Simulation summary

1. La2Ag4Zn5 (space group Fmmm): r²SCAN width of hyperbolic range 0.00 eV, mean interband ε2 from 800 to 2500 nm 40
2. Al(OH)2Cl·2H2O (space group C2/c): r2SCAN+rVV10 shifted to the HSE06 gap onset of direct absorption at 1 per μm 7.37 eV, calculated onset above band gap 0.31 eV, onset of direct absorption at 10 per μm 7.88 eV, direct absorption at 589 nm 0.00 per μm, efficiency of an ideal solar cell 0.5 μm thick by direct absorption 0.0 %
3. Tl2Zn(SeO4)2·6H2O (space group P21/c): r²SCAN elastic constant (C44) 8.3 GPa, elastic constant (C55) 12.3 GPa, elastic constant (C66) 5.3 GPa, elastic constant (C15) -6.7 GPa, elastic constant (C25) -0.2 GPa, elastic constant (C35) -1.7 GPa
4. Ni₈As₂P (space group No. 71): r²SCAN formation energy -0.21 eV per atom
5. TaV₂Ga (space group No. 123): r2SCAN + SOC magnetic anisotropy constant -1.51 MJ/m³, magnetic anisotropy energy -0.29 meV per magnetic atom
6. Hf2TaC2 (space group C2/c): r²SCAN colour CIELAB (L*) 72, colour CIELAB (a*) 2, colour CIELAB (b*) 2, colour CIELAB (C*) 3
7. C₁₁H₈CdClN₃S (space group No. 2): r2SCAN+rVV10 electron density of states mass 7.9 m_e, effective density of conduction states at 300 K 5.6e+20 per cm³, distance to the next conduction band 0.10 eV, hole mass 5.9 m_e, hole density of states mass 6.0 m_e, effective density of valence states at 300 K 3.7e+20 per cm³
8. C₁₂H₈FeN₁₀ (space group No. 12): r2SCAN + SOC r2SCAN gap with the coupling 1.59 eV